Calculated properties

With DD-PBE0 on HSE06 geometries, we obtain for Sn_Zr in monoclinic ZrO2 (charge +1, spin 1/2, about C1 symmetry, nucleus: Zr with 7 O at 2.05 to 2.27 Å, 2.27 Å from the atom with the most spin) (remark: the isotropic part is numerically unsure by about 3 MHz; the isotropic part lacks core polarization) a ⁹¹Zr isotropic hyperfine coupling constant of 7.72 MHz. With HSE06, we obtain for Zr on Si's site next to a vacancy of Si in α-quartz SiO2 (space group P3221) (charge -1, spin 1/2, about C1 symmetry, nucleus: Zr with 6 O at 1.96 to 2.42 Å, part of the defect, 2.42 Å from the atom with the most spin) (remark: the isotropic part is numerically unsure by about 3 MHz; the isotropic part lacks core polarization) a ⁹¹Zr isotropic hyperfine coupling constant of 3.72 MHz. With r2SCAN on HSE06 geometries, we obtain for La_Zr in ordered Hf0.5Zr0.5O2 (space group Pc, #7) (polar orthorhombic phase, Hf and Zr in alternate (001) planes, charge +1, spin 1, about C1 symmetry, nucleus: Zr with 7 O at 2.02 to 2.28 Å, 6.76 Å from the atom with the most spin) (remark: a lower, rearranged state exists; the defect's images may have set the spin's place; the isotropic part is numerically unsure by about 3 MHz; the isotropic part lacks core polarization; in a test radical the isotropic part was over 25% off the all-electron value) a ⁹¹Zr isotropic hyperfine coupling constant of 6.49 MHz. With DD-PBE0 on HSE06 geometries, we obtain for V_Si in ZrSiO4 (space group I41/amd, #141) (charge -3, spin 1/2, about Cs symmetry, nucleus: Zr with 8 O at 1.98 to 2.41 Å, 2.15 Å from the atom with the most spin) (remark: this charge is never the stable one; the isotropic part is numerically unsure by about 3 MHz; the isotropic part lacks core polarization) a ⁹¹Zr isotropic hyperfine coupling constant of -3.77 MHz.